orthorhombic BaNiGe3 (Cmcm) | DFT (r2SCAN) | elastic tensor component C44 55.7 GPa | elastic tensor component C55 28.3 GPa | elastic tensor component C66 48.8 GPa